First-principles data

We ran HSE06 ΔSCF on r²SCAN+rVV10 geometries on an O atom (in C7H12HfNO; bonded to H and Hf; accepting an H bond from O, donating an H bond to O) of the adsorbed product of the step O-Hf(C5H5)(NMe2)2* + H2O → O-Hf(C5H5)(NMe2)(OH)* + HNMe2 (earlier: HfCp(NMe2)3 binds at O-H and loses NMe2 as HNMe2) on low-cristobalite SiO2 (101) facet terminated by single silanols at 4.9/nm² (coverage = 0.61/nm2) (remark: its lab check passed, but had no case like this; the product may have lower forms) and found that its core-level O 1s binding energy (from the vacuum level of the adsorbate-free surface, calibrated to one measured line) is 537.25 eV and its core-level O 1s binding-energy shift (relative to the substrate's own line) is -0.70 eV.